compound, space group, method, result
monoclinic Na2ErSbTe4, P2/m, r2SCAN+rVV10, density of states effective mass for electrons 0.28 m_e; NC (300 K) 3.7e+18 cm⁻³; ΔE to next CB 0.77 eV; effective mass (holes) 0.35 m_e; density of states effective mass of holes 0.46 m_e; valence-band effective DOS at room temperature 7.9e+18 cm⁻³
BaPtBi, Imma, r2SCAN+rVV10, volume-normalised absorption cross-section of a small spherical particle in water over 400–700 nm 18 μm²/μm³; volume-normalised absorption cross-section of a small spherical particle in water over 700–1350 nm 5.6 μm²/μm³